Computed values

According to HSE06, the (100) face of tetragonal BaRu2BP [I4mm] (8.0 Å thick film) (remark: doubtful: it includes the strain energy of another functional's geometry) has an E_surf of 1.73 J m⁻². According to MACE-MPA-0 (machine-learned potential), the (010) surface of Rb2Li2PbO4 [C2/m] (5.1 Å film) has an E_surf of 0.80 J m⁻². According to r²SCAN+SOC, trigonal WTiC2 [P31m] has a formation energy per atom of -0.05 eV atom⁻¹. At the optB88-vdW level, tetragonal ScPt2Zn [I4/mmm] shows a density of states N(E) averaged over approximately EF ± 0.4 eV of 0.322 states/eV per atom. At the PET-OMAD-S (machine-learned potential) level, the (100) surface of In2Al3P2As3 [C2] (9.1 Å film) shows an E_surf of 0.96 J m⁻². According to r2SCAN, La6PSb5 [C2/m] has a density of states N(E) averaged over approximately EF ± 0.4 eV of 0.139 states/eV per atom. At the HSE06 level, a neutral Ge-on-Si antisite defect (site 3 of 5) in tetragonal VW2GeSi5 [I4mm] (36-atom host supercell) shows a density of states N(E) averaged over approximately EF ± 0.4 eV of 0.204 states/eV per atom. According to PBEsol, substitutional Hf on the Al site in NiAs-type AlAs [P63/mmc] (1 out of 18) (remark: doubtful) has a density of states N(E) averaged over approximately EF ± 0.4 eV of 0.181 states/eV per atom. According to SevenNet-l3i5 (machine-learned potential), substitutional Al on the Sn site in Co2Si-type Pd2Sn (1 out of 8) has an energy of substitution of -0.80 eV. According to r2SCAN, the neutral Au vacancy in trigonal Ca3Au2AgIn3 [P31m] (vs. pure elements, 27 atoms/cell) has an E_f of 1.69 eV. According to PBEsol, the (110) face of CsCl-type HfRu (18.1 Å thick film) has an E_surf of 2.56 J m⁻². According to r²SCAN+SOC, tetragonal Cu8Sn [I4/mmm] has a density of states N(E) averaged over approximately EF ± 0.4 eV of 0.298 states/eV per atom. At the PBEsol level, substitutional Pb on the Mg site in tetragonal MgMnP [P4/nmm] (1 out of 8) shows a density of states N(E) averaged over approximately EF ± 0.4 eV of 0.620 states/eV per atom, a spin polarisation in the vicinity of the Fermi level of -21.90 %, a net μ_spin per cell of 9.195 μ_B and a maximum local spin moment of 1.547 μ_B. At the r2SCAN level, monoclinic Ti3Nb2C4 [C2/m] shows a formation energy per atom of -0.92 eV atom⁻¹. At the MACE-MPA-0 (machine-learned potential) level, orthorhombic Y2LuNi3In3 [Amm2] shows a cell volume per atom of 20.2 Å3/atom. According to HSE06, the neutral Zn vacancy in orthorhombic HgZnSTe [I212121] (32-atom host supercell) has a largest atomic shift in the host crystal of 0.650 Å.